Computed values

Cl/Pd(111) with 15.3 Cl atoms nm⁻² adsorbed on the originally clean surface, 0.79 nm² surface cell | r²SCAN+rVV10 (remark: a rebuilt layer, which a real surface needn't reach; from a provisional projection; its electronic state is in doubt; r2SCAN+rVV10's magnetism here may be an artefact) | baseline mean ICOHP per surviving Pd–Pd back bond, prior to modification, surface Pd that goes on to bond 1 added Cl -0.87 eV | mean ICOHP of remaining palladium–palladium back bonds after the modification at surface Pd attached to 1 added Cl -0.85 eV